DFT results

The reaction OH* + CF3COOH → O2CCF3* + H2O on methylated a-SiO2 slab modeling SiOCH, bearing 2.8 Si-CH3 groups and 1.4 OH groups per nm² (surface cell area 1.45 nm², p = 10 Pa) was studied in transition-state theory on optB88-vdW//r2SCAN+rVV10 (remark: not checked against measurements; one patch of a glass that a learned potential made; the slab may have a lower form), where its Arrhenius desorption energy E_des of the gaseous product, T = 250 °C equals 0.30 eV and its log10 k_des (k_des in s⁻¹) for the gaseous product at 250 °C equals 11.9. NH3 adsorbed on Al/Ir-terminated IrAl(110) was studied in r2SCAN+rVV10//rev-vdW-DF2 (remark: the same calculation in rev-vdW-DF2 missed its lab check), where its adsorption energy, with more negative values meaning stronger binding equals -1.10 eV.